1. gas-phase dissociative ionization e⁻ + GaMe2(hfac) → GaMe(hfac) + CH3⁺ + 2 e⁻, hfac: hexafluoroacetylacetonato: B2GP-PLYP-D3(BJ)//ωB97X-D3(BJ) (remark: not checked against measurements) thermodynamic threshold energy at 0 K 12.77 eV
2. the reaction SiOC(CH3)(CHC(CH3)(O))* → acac* + Si* on Rh(111), acac: acetylacetonate: rev-vdW-DF2 breaking O-Si bond distance at the TS 2.32 angstrom, imaginary frequency of the transition state (magnitude, rigid slab) 154 cm^-1, Bader charge on the adsorbate in the transition state (net) 0.14 e, E_ZPE(TS) − E_ZPE(IS) -0.03 eV
3. magnesium oxide (MgO) (Fm-3m, no. 225), cleavage fracture on (211) planes, both surfaces Mg–O terminated, initial interplanar distance 0.86 Å at the cleavage plane: r²SCAN+rVV10 on r²SCAN geometries (remark: not checked against measurements) relaxed W_sep (1×1 cell, total for the two surfaces) 6.67 J/m^2, unrelaxed cleavage energy (total for both faces) 9.11 J/m^2, ideal cleavage strength (rigid separation, estimated at the opening where the r2SCAN stress peaks) 50.2 GPa
4. adsorption layer of SiF on the (021) facet of TiSi2 (C49 phase, silicon termination, cell edges a < c < b), cell cross-section 1.36 nm^2: optB88-vdW//rev-vdW-DF2 (remark: not checked against measurements; at best metastable in rev-vdW-DF2) mean energy of formation per adspecies at a surface density of 13.3 nm⁻², relative to HF(g), SiH4(g) and H2(g) -1.08 eV
5. amorphous In-Ga-Zn oxide (In:Ga:Zn = 3:2:1), In atom (bonded to 5 O; to 6 O without the defect; 3.15 Å from the defect) at interstitial H (charge +1; as a hydroxyl; nearest metals Ga at 2.4 Å, Zn at 2.5 Å, Ga at 3.1 Å, In at 3.2 Å and Zn at 3.7 Å): LAK on r²SCAN geometries (remark: such values missed their lab check, which had only other elements; a learned potential made the glass) ¹¹⁵In quadrupolar coupling constant C_Q 236 MHz
6. wurtzite Zn0.67Mg0.33O with 4.17% Li on the cation sublattice compensated by V_O on 2.08% of O sites, zero pressure, one Zn30Mg16Li2O47 SQS, single-domain state: r²SCAN+rVV10 (remark: this method missed its lab check) 33 component of the piezoelectric strain tensor d 17.7 pm/V, 31 component of the piezoelectric strain tensor d -7.9 pm/V, 15 component of the piezoelectric strain tensor d -11.2 pm/V, d33,f piezo coefficient of a clamped thin film (c-axis direction) 8.54 pm/V
7. a regular In-O bond near the interface of amorphous Al2O3 on amorphous In3GaZn2O8, 1.7 Å into the amorphous In3GaZn2O8 from interface 1, total charge 0, reaction: In-O + H2 → In-H + H-O: r²SCAN+rVV10 + transition-state theory with a kT/h prefactor (remark: one path at one site in one model; may include a change elsewhere in the stack; not checked against measurements) log10 of the ZPE-corrected forward rate constant in s⁻¹ at 125 °C 6.8, log10 of the ZPE-corrected forward rate constant in s⁻¹ at 400 °C 9.5
8. extra gallium atom in CH2-bridged organosilicate glass (SiCOH) with a CH2 bridge fraction of 0.25, q = +3, midgap Fermi level, mean over the most stable site in each supercell: PBEsol on r²SCAN geometries (remark: not checked against measurements; the glass is a bond-switching model) formation energy with μ_Ga = E(bulk Ga) 7.47 eV, incorporation energy relative to an isolated Ga atom 4.41 eV
9. a shorted capacitor of tetragonal (P4mm) BaTiO3 (001) between SrO-ended SrRuO3(001) electrodes, 17 cation planes thick, ending in TiO2, at -1% biaxial strain, cubic perovskite SrRuO3 strained to fit the film, abrupt single-domain model, planes counted from the interface that the polarization points away from: r²SCAN+rVV10 (remark: not checked against measurements) out-of-plane polar shift between the cation and anion sublattices at cation layer 1 0.12 angstrom, out-of-plane polar shift between the cation and anion sublattices at cation layer 2 0.10 angstrom, out-of-plane polar shift between the cation and anion sublattices at cation layer 3 0.11 angstrom, out-of-plane polar shift between the cation and anion sublattices at cation layer 4 0.10 angstrom, out-of-plane polar shift between the cation and anion sublattices at cation layer 5 0.12 angstrom, out-of-plane polar shift between the cation and anion sublattices at cation layer 6 0.10 angstrom
10. the reaction H2* → 2 H* on Al-terminated Al3Ta(110): harmonic transition-state theory on r²SCAN+rVV10//rev-vdW-DF2 (remark: the same calculation in rev-vdW-DF2 missed its lab check on barriers) decadic logarithm of the forward rate coefficient in s⁻¹ at 200 °C 0.1, decadic logarithm of the forward rate coefficient in s⁻¹ at 300 °C 1.8, decadic logarithm of the forward rate coefficient in s⁻¹ at 400 °C 3.0, log10 of the backward rate constant in site⁻¹ s⁻¹ at 300 °C and unit coverages 6.0, log₁₀ of the surface reaction probability per collision from the gas phase at 300 °C -9.8
11. vacuum-separated HfO2 (111) slab containing 5 cation planes and constructed from the non-centrosymmetric orthorhombic structure (space group Pca2_1), polar c axis, NH2⁻ groups added to the positive face and H⁺ ions to the negative face, 1 of each per 45 Å² surface cell: one-shot HSE06 on r²SCAN+rVV10 orbitals and geometries (remark: not checked against measurements; sensitive to the arrangement of H; the k-mesh can miss a band edge) ionisation energy EI on the P+ side 6.81 eV, IE of the P⁻ face 6.66 eV, electron affinity of the positive polar surface 1.27 eV, electron affinity (EA) on the face with negative polarisation charge 1.12 eV, calculated band-gap energy (counting any surface states) 5.54 eV
12. the reaction NH3* → NH2* + H* on Ir(211): harmonic transition-state theory on rev-vdW-DF2 (remark: this method missed its lab check on barriers) decadic logarithm of the forward rate coefficient in s⁻¹ at 200 °C 4.3, decadic logarithm of the forward rate coefficient in s⁻¹ at 300 °C 5.8, decadic logarithm of the forward rate coefficient in s⁻¹ at 400 °C 6.8, log10 of the backward rate constant in site⁻¹ s⁻¹ at 300 °C and unit coverages 0.1, log₁₀ of the surface reaction probability per collision from the gas phase at 300 °C 0.0
13. adsorbed F atom on IrAl(110) with mixed Al–Ir termination, F at its most stable site, 2.0 atoms/nm²: r²SCAN+rVV10 on rescaled rev-vdW-DF2 geometries (remark: the same calculation in rev-vdW-DF2 missed its lab check on pure metals; has an imaginary mode, so a lower structure may lie near) adsorption energy (F taken from gaseous HF minus ½ H2, negative if exothermic) -0.77 eV
14. bare α-Al2O3(0001), Si atom (in C2H7OSi; bonded to O and 2 C, and to O of the surface) of reacted SiMe3(OH) (split into C2H7OSi (on Al and O) and CH3 (on Al)), coverage 0.73 per nm²: r²SCAN+rVV10 (remark: other products may be lower) internuclear distance of the silicon-oxygen bond 1.77 angstrom, smallest bond length d(Si–C) 1.85 angstrom, longest Si–C bond length 1.86 angstrom, Si–O bond length to the surface 1.67 angstrom, z coordinate relative to the highest non-hydrogen atom of the slab without adsorbate 1.9 angstrom
15. diamond cubic silicon, nitrogen on a lattice site (NSi), charge -1, C3v symmetry, local vibrational mode: the only one, 2-fold degenerate: PBEsol at r²SCAN's lattice harmonic vibrational frequency (64-site supercell, single k-point) 676 cm^-1
16. the reaction Ti(NH2)Cl4* → Ti(NH)Cl4* + H* on N/Ti-terminated TiN(100): rev-vdW-DF2 (remark: this method missed its lab check) intrinsic activation energy of the surface step, from the adsorbed reactant 1.31 eV